DFT results

r2SCAN gives Nb3AsSe3 in P63/m an a of 9.969 angstrom and a c lattice constant of 3.535 angstrom.
r2SCAN gives substitutional zinc on the copper site in Ag1 Cu4 Ti1 in F-43m (1 in 16) an a of 6.823 angstrom, a mean dopant-site bond length (CN = 6) of 2.417 angstrom and a change in average atomic volume of 0.585 %.